First-principles data

When BaZnF5 in Immm is calculated with HSE, the sizes of the largest moments within atomic spheres (Zn) is 0.33 μB and the sizes of the largest moments within atomic spheres (F) is 0.21 μB.
We ran HSE on Li4Mn3Cr(PO4)4 in Pm and found that its sizes of the largest moments within atomic spheres (Mn) is 4.25 μB and its sizes of the largest moments within atomic spheres (Cr) is 3.17 μB.
When Ce3ReN6 in Cmc21 is calculated with HSE, the sizes of the largest moments within atomic spheres (Ce) is 0.52 μB.
We ran HSE on FrNiGaF6 in Imma and found that its sizes of the largest moments within atomic spheres (Ni) is 1.76 μB.